Calculated properties

| formula | system | method | remark | 0 K thermochemical threshold energy [eV] |
|---|---|---|---|---|
| H⁻ production by DEA to gas-phase SiH3(NiPr2) with SiH2(NiPr2) as the neutral fragment | - | B2GP-PLYP-D3(BJ)//ωB97X-D3(BJ) | not checked against measurements | 3.17 |
| Cl⁻ production by DEA to gas-phase SiCl2BrI with SiClBrI as the neutral fragment | - | PBE0-D3(BJ)//ωB97X-D3(BJ) | not checked against measurements | 0.84 |
| gas-phase dissociative electron attachment e⁻ + Ta(CH2Ph)Cl4 → TaCl4 + CH2Ph⁻ | - | PBE0-D3(BJ)//ωB97X-D3(BJ) | not checked against measurements | 1.17 |
| gas-phase dissociative ionization e⁻ + AlMe(OiPr) → AlMe⁺ + OiPr + 2 e⁻ | - | PBE0-D3(BJ)//ωB97X-D3(BJ) | not checked against measurements | 11.04 |
| dissociative attachment (e + RuBr → Ru + Br⁻, gas phase) | - | ωB97M-V//ωB97X-D3(BJ) | not checked against measurements; includes a large, rough spin-orbit shift; an atom's spin-orbit lowering may be too small | 0.16 |
| gas-phase ion-pair formation e⁻ + PtCp(OH) → Pt(OH)⁻ + Cp⁺ + e⁻ | - | r2SCAN-D4//ωB97X-D3(BJ) | not checked against measurements | 9.86 |
| gas-phase dissociative electron attachment e⁻ + HiPr-amd → (CH3)2CHNC(CH3)NH⁻ + iPr | parent molecule: N,N'-diisopropylacetamidine | PBE0-D3(BJ)//ωB97X-D3(BJ) | not checked against measurements | 1.39 |
| gas-phase dissociative electron attachment e⁻ + GeCl2(NHMe2) → GeCl2⁻ + HNMe2 | - | PBE0-D3(BJ)//ωB97X-D3(BJ) | not checked against measurements | -0.31 |
| reaction RhCl2(OH)(g) + e⁻ → RhCl2⁺(g) + OH⁻(g) + e⁻ | - | ωB97M-V//ωB97X-D3(BJ) | not checked against measurements; a ground state's spin is unsure | 10.73 |
| gas-phase dissociative electron attachment e⁻ + TaCl5(NHMe2) → TaCl5⁻ + HNMe2 | - | ωB97M-V//ωB97X-D3(BJ) | not checked against measurements | -1.37 |
| gas-phase ion-pair formation e⁻ + Zr(tBu)Cl3 → ZrCl3⁻ + tBu⁺ + e⁻ | - | PBE0-D3(BJ)//ωB97X-D3(BJ) | not checked against measurements; a ground state's spin is unsure | 7.99 |
| the gas-phase dissociative electron attachment e⁻ + InHEt → InH + C2H5⁻ | - | ωB97M-V//ωB97X-D3(BJ) | not checked against measurements | 1.17 |
| gas-phase dissociative ionization e⁻ + SiH3Me → SiH3⁺ + CH3 + 2 e⁻ | - | PBE0-D3(BJ)//ωB97X-D3(BJ) | not checked against measurements | 11.85 |
| the gas-phase dissociative electron attachment e⁻ + SnH3I → SnH2I⁻ + H | - | r2SCAN-D4//ωB97X-D3(BJ) | not checked against measurements | 0.35 |
| gas-phase dissociative electron attachment e⁻ + Si(nBu)Cl2 → Si(nBu)Cl⁻ + Cl | - | B2GP-PLYP-D3(BJ)//ωB97X-D3(BJ) | not checked against measurements | 2.53 |
| gas-phase dissociative ionization e⁻ + GeH(OMe)2 → Ge(OMe)2 + H⁺ + 2 e⁻ | - | ωB97M-V//ωB97X-D3(BJ) | not checked against measurements | 14.47 |
| gas-phase ion-pair formation e⁻ + pyridazine → C4H3N2⁺ (SMILES [c]1ccnnc1) + H⁻ + e⁻ | - | ωB97M-V//ωB97X-D3(BJ) | not checked against measurements; spin-contaminated | 12.53 |
| reaction Ru(OAc)2(g) + e⁻ → Ru(OAc)(g) + OAc⁻(g) | - | PBE0-D3(BJ)//ωB97X-D3(BJ) | not checked against measurements | 1.41 |
| the gas-phase ion-pair formation e⁻ + Sc(OH)3 → Sc(OH)2⁺ + OH⁻ + e⁻ | - | B2GP-PLYP-D3(BJ)//ωB97X-D3(BJ) | not checked against measurements | 9.75 |
| gas-phase EI fragmentation RuI(CO)4 + e⁻ → [Ru(CO)4]⁺ + I + 2e⁻ | - | ωB97M-V//ωB97X-D3(BJ) | not checked against measurements; far from the other functionals | 9.08 |
| gas-phase ion-pair formation e⁻ + Ti(OMe)4 → Ti(OMe)3⁺ + OCH3⁻ + e⁻ | - | ωB97M-V//ωB97X-D3(BJ) | not checked against measurements | 9.12 |
| gas-phase dissociative ionization e⁻ + SiMe(OEt) → Si(OEt) + CH3⁺ + 2 e⁻ | - | r2SCAN-D4//ωB97X-D3(BJ) | not checked against measurements | 13.06 |
| the gas-phase dissociative electron attachment e⁻ + Ni(EtCp) → Ni + EtCp⁻ | - | r2SCAN-D4//ωB97X-D3(BJ) | not checked against measurements; an electronic state is unsure | 1.07 |
| F⁻ production by DEA to gas-phase HfF3(OH) with HfF2(OH) as the neutral fragment | - | B2GP-PLYP-D3(BJ)//ωB97X-D3(BJ) | not checked against measurements | 3.57 |
| gas-phase dissociative ionization e⁻ + SiF2(OtBu) → SiF2 + OtBu⁺ (rearranged) + 2 e⁻ | - | B2GP-PLYP-D3(BJ)//ωB97X-D3(BJ) | not checked against measurements | 8.86 |
| reaction OCH2CF3(g) + e⁻ → CF3CH2⁺(g, rearranged) + O⁻(g) + e⁻ | parent molecule: 2,2,2-trifluoroethoxyl radical | r2SCAN-D4//ωB97X-D3(BJ) | not checked against measurements | 11.46 |
| gas-phase dissociative ionization e⁻ + TaCl4(dmp) → TaCl4 + dmp⁺ (rearranged) + 2 e⁻ | dmp: 3-dimethylaminopropyl | ωB97M-V//ωB97X-D3(BJ) | not checked against measurements | 8.14 |
| dissociative electron capture by gaseous Al(CF3)Cl2 to form the AlCl2⁻ anion and neutral CF3 | - | CCSD(T)//ωB97X-D3(BJ) | not checked against measurements | 0.96 |
| the gas-phase dissociative ionization e⁻ + HfCp2Me → HfCpMe + Cp⁺ + 2 e⁻ | - | r2SCAN-D4//ωB97X-D3(BJ) | not checked against measurements | 12.84 |
| reaction BCl(NH2)2(g) + e⁻ → BCl(NH2)⁺(g) + NH2⁻(g) + e⁻ | - | CCSD(T)//ωB97X-D3(BJ) | not checked against measurements | 11.61 |
| the gas-phase ion-pair formation e⁻ + H2NCH2CH2NH2 → NH2CH2CH2⁺ (rearranged) + NH2⁻ + e⁻ | parent molecule: ethylenediamine | CCSD(T)//ωB97X-D3(BJ) | not checked against measurements | 8.18 |
| gas-phase ion-pair formation e⁻ + GaMe2(SiMe3) → GaMe(SiMe3)⁺ + CH3⁻ + e⁻ | - | ωB97M-V//ωB97X-D3(BJ) | not checked against measurements | 8.48 |